Calculated properties

Crystal & Case & Theory & Energy relative to the unstrained cell [meV/atom] & Uniaxial stress, positive in tension [GPa] \\
\hline
valentinite (Sb$_{2}$O$_{3}$) & uniaxial strain ε = -2.25% along [001] & PET-MAD-S 1.6 (machine-learned potential) & 2.522 & -2.148 \\